Relaxed structures from a DFT study of N on O's site next to Na on Zn's site in ZnO (P63mc)

They can include metastable forms, forms that only their symmetry keeps from distorting, and reference structures, such as a clean host or a free molecule. Many lattices were held, and may come from another functional. Learned potentials proposed many of the starting structures, and made any amorphous part.

A supercell with the defect (1 N, 1 Na, 69 O and 69 Zn atoms, charge -1, net moment 1 μB), relaxed in HSE06:
140
Lattice="0 11.2078 -5.2115 8.0885 -8.4059 -5.2115 -8.0885 -8.4059 -5.2115" pbc="T T T"
O -0.003 -9.349 -13.65
O -0.026 -3.724 -13.632
Zn 1.618 -4.673 -13.086
Zn -0.006 -7.48 -13.028
Zn -1.624 -4.682 -13.03
Zn -3.224 -1.889 -13.027
Zn -0.002 -1.863 -13.032
Zn 3.238 -1.862 -13.031
O -3.228 -7.476 -11.073
O -1.621 -4.681 -11.05
O 1.618 -4.673 -11.083
O -3.225 -1.884 -11.051
O 0.002 -1.865 -11.05
O 1.618 0.931 -11.055
O -0.026 -13.043 -11.044
O -1.627 -10.259 -11.042
O 1.618 -10.276 -11.043
O -0.001 -7.479 -11.049
O 3.237 -7.479 -11.049
O 3.234 -1.865 -11.05
O -4.837 0.89 -11.049
O -1.616 0.936 -11.05
O 4.851 0.935 -11.049
Zn -0.029 -14.929 -10.434
Zn 1.618 -12.158 -10.433
Zn -1.639 -12.127 -10.423
Zn -0.001 -9.344 -10.422
Zn -1.623 -6.547 -10.419
Zn 1.618 -6.534 -10.445
Zn -3.237 -3.75 -10.415
Zn 0.003 -3.743 -10.448
Zn 3.233 -3.743 -10.448
Zn -4.847 -0.963 -10.419
Zn -1.62 -0.934 -10.432
Zn 1.618 -0.934 -10.424
Zn 4.855 -0.934 -10.431
Zn -6.471 1.828 -10.434
Zn -3.249 1.872 -10.437
Zn 0.002 1.866 -10.426
Zn 3.233 1.866 -10.426
Zn 6.484 1.872 -10.437
O 1.618 -6.534 -8.462
O -4.686 -6.439 -8.499
O 0.006 -3.735 -8.467
O 3.229 -3.735 -8.467
O -1.61 -0.923 -8.457
O 4.846 -0.924 -8.457
O -3.237 1.862 -8.454
O 6.472 1.862 -8.454
O -1.616 4.656 -8.452
O 1.618 4.67 -8.456
O 4.852 4.656 -8.452
O -1.621 -12.138 -8.441
O 1.618 -12.146 -8.447
O -3.234 -9.342 -8.44
O 0.003 -9.347 -8.442
O 3.232 -9.347 -8.442
O -1.573 -6.537 -8.448
O 4.808 -6.537 -8.448
O -6.471 -3.731 -8.436
O -3.206 -3.698 -8.444
O 6.441 -3.698 -8.443
O -4.85 -0.943 -8.438
O 1.618 -0.928 -8.448
O -6.471 1.835 -8.421
O 0.008 1.868 -8.449
O 3.227 1.868 -8.449
O -4.826 4.682 -8.418
Zn -4.853 -10.306 -7.823
Zn -1.623 -10.27 -7.817
Zn 1.618 -10.283 -7.822
Zn 4.858 -10.27 -7.816
Zn -3.215 -7.459 -7.822
Zn 0.017 -7.478 -7.821
Zn 3.218 -7.478 -7.821
Zn -4.829 -4.655 -7.819
Zn -1.613 -4.671 -7.831
Zn 1.618 -4.668 -7.833
Zn 4.848 -4.671 -7.831
Zn -6.471 -1.871 -7.811
Zn -0.001 -1.871 -7.835
Zn 3.236 -1.871 -7.835
Zn -3.22 -1.85 -7.808
Zn 6.456 -1.85 -7.808
Zn -4.847 0.926 -7.817
Zn -1.614 0.94 -7.83
Zn 1.618 0.933 -7.798
Zn 4.85 0.94 -7.83
Zn -3.228 3.724 -7.817
Zn 0.006 3.737 -7.825
Zn 3.23 3.737 -7.825
Zn -1.629 6.517 -7.815
Zn 1.618 6.539 -7.819
O 1.618 -4.665 -5.854
O -0.011 -1.873 -5.866
O 3.246 -1.873 -5.866
O -1.625 0.929 -5.862
O 0.001 3.748 -5.858
O 3.234 3.748 -5.858
O -3.197 -7.47 -5.839
O 0.014 -7.476 -5.843
O 3.221 -7.476 -5.842
O 6.432 -7.471 -5.839
O -1.607 -4.667 -5.848
O 4.843 -4.667 -5.848
O -4.827 -4.638 -5.833
O -3.226 -1.853 -5.831
O 1.618 0.933 -5.824
O -3.232 3.725 -5.838
O -1.628 6.522 -5.84
O 1.618 6.525 -5.837
O -0.016 9.295 -5.837
N -6.47 -7.476 -5.549
Zn -4.824 -6.523 -5.22
Zn -1.598 -6.532 -5.218
Zn 1.618 -6.527 -5.216
Zn 4.833 -6.532 -5.218
Zn -3.213 -3.722 -5.211
Zn 0.005 -3.728 -5.212
Zn 3.23 -3.728 -5.212
Zn 1.618 -0.951 -5.207
Zn -4.852 -0.938 -5.21
Zn -1.602 -0.924 -5.206
Zn 4.837 -0.924 -5.206
Zn -3.231 1.858 -5.208
Zn -0.011 1.876 -5.202
Zn 3.247 1.876 -5.202
Zn -1.616 4.656 -5.203
Zn 1.618 4.656 -5.202
Zn -0.006 7.443 -5.207
O 1.617 -1.134 -3.291
O -0.168 1.968 -3.288
O -0.019 -3.783 -3.24
O 3.254 -3.783 -3.24
O -3.232 -3.731 -3.229
O -1.619 -0.936 -3.228
Zn 0 -1.9 -2.611
Zn -1.638 0.947 -2.612
Na 1.617 0.93 -2.637
Zn -0.024 3.751 -2.608
